Simulation summary

Calculations on a Br atom (bonded to Ti, and to Ru of the surface) of intact adsorbed TiBr4 on Ru(0001), with a quarter layer of O in hcp hollows (2×2) (coverage 0.99 per nm²) with r2SCAN ΔSCF on r2SCAN+rVV10 geometries (remark: not checked against measurements; partly dissociated, with a bond stretched by over 18%; at best metastable, as a reacted form is lower; a bond of the surface opens) yield a Br 3d5/2 BE shift (after adding the work function of the surface without adsorbates, reference: Br attached to Ti in TiBr₄ vapor) of -2.13 eV, a Br 3d5/2 BE shift, initial-state part (adsorbate-free surface WF added, reference: Br bonded to Ti in gas-phase TiBr₄) of 0.16 eV and a Br 3d5/2 BE shift due to final-state effects, referenced to Br bound to Ti in TiBr₄ vapor (WF of the adsorbate-free surface added to the BE) of -2.29 eV.
Calculations on a Br atom (bonded to Ta; Br-Ta 2.40 Å) of intact adsorbed TaBr5 on α-cristobalite SiO₂(101) surface with 4.9 single silanol groups per nm² (adsorbate coverage of 0.61 per nm²) with HSE06 ΔSCF on r2SCAN+rVV10 geometries (remark: not checked against measurements) yield a ΔBE Br 3d5/2 vs. gaseous TaBr₅ reference averaged over 5 Br atoms bonded to Ta of -0.68 eV.
With r2SCAN ΔSCF on r2SCAN+rVV10 geometries, we obtain for a Br atom (bonded to Si, and to Hf of the surface; one of 2 alike) of intact adsorbed SiBr4 on hydroxylated m-HfO₂(1̄11) slab with 2.3 singly coordinated and 2.3 bridge-bonded OH groups per nm² of surface (adsorbate coverage of 0.76 per nm²) (remark: not checked against measurements; partly dissociated, with a bond stretched by over 18%; at best metastable, as a reacted form is lower) a Br 3d5/2 binding energy shift relative to Br bonded to Si in gas-phase SiBr₄ of -2.45 eV, an initial-state contribution to the Br 3d5/2 core-level shift relative to Br bonded to Si in gas-phase SiBr₄ of -1.01 eV and a final-state contribution to the Br 3d5/2 core-level shift relative to Br bonded to Si in gas-phase SiBr₄ of -1.44 eV.
With PBEsol ΔSCF on r2SCAN+rVV10 geometries, we obtain for a Br atom (bonded to Ti of the surface) of adsorbed atomic Br on bare, unpassivated (100) TiN (adsorbate coverage of 0.86 per nm²) (remark: not checked against measurements) a Br 3d5/2 BE shift (after adding the work function of the surface without adsorbates, reference: Br attached to H in HBr vapor) of -6.00 eV.
With RPBE ΔSCF on r2SCAN+rVV10 geometries, we obtain for a Br atom (bonded to Ti, and to 2 Rh of the surface; one of 2 alike) of intact adsorbed TiBr4 on bare Rh(111) (coverage 1.01 per nm²) (remark: not checked against measurements; partly dissociated, with a bond stretched by over 18%) a Br 3d5/2 BE shift (after adding the work function of the surface without adsorbates, reference: Br attached to Ti in TiBr₄ vapor) of -1.86 eV.